DFT results

Calculations on a sheet of WSeTe with PBE yield an a-axis lattice constant of 3.438 Å, an average nearest-neighbour interatomic distance of 2.620 Å, a thickness between the outermost atoms of 3.500 Å, a minimum first-shell coordination distance d_min of Te of 2.729 Å and a longest Te bond length in the first coordination shell of 2.729 Å.